Formula & System & Theory & Remark & E$_{t}$ − E$_{v}$ (+1/-1), a-ZrO$_{2}$ [eV] \\
\hline
an O vacancy with added H near the interface of amorphous ZrO2 on amorphous SiO2 & 0.3 Å into the amorphous ZrO2 from interface 1 & TASK & one site in one model; includes a wider rearrangement of the stack; its depth differs with its charge; the same calculation in HSE06 missed its lab check & 3.58 \\